3C-SiC:NV⁻ (2.2% C-13, 4.7% Si-29) at an applied strain of (+1.5, −0.5, 0)% by PBE (216 sites) and PyCCE => average number of nuclear-spin memories per center 0.835, inhomogeneous dephasing time T2* 0.507 µs, spin-echo decoherence time T2 1.22 ms